formula	system	method	remark	isotropic ¹⁴N hyperfine coupling a [MHz]	axial ¹⁴N hyperfine coupling b (A∥ = a + 2b) [MHz]
wurtzite aluminum nitride	Se-for-N substitution, charge 0, spin 1/2, about Cs symmetry, nucleus: N with 4 Al at 1.88 to 1.89 Å, 1.89 Å from the atom with the most spin	r²SCAN on HSE06 geometries	in a test radical the isotropic part was over 25% off the all-electron value	25.7	1.30
α-gallium nitride	vacancy-Cd pair (V_N–Cd_Ga), charge +1, spin 1/2, about Cs symmetry, nucleus: N with 4 Ga at 1.90 to 1.97 Å, 3.65 Å from the atom with the most spin, mean of 2 alike	r²SCAN on HSE06 geometries	this charge is never the stable one; in a test radical the isotropic part was over 25% off the all-electron value	5.19	1.70